* indium monosulfide (C2/m), isolated sheet, 3 monolayers: PET-OMat-S+D3(BJ) (machine-learned potential) energy of cleavage 0.60 J/m2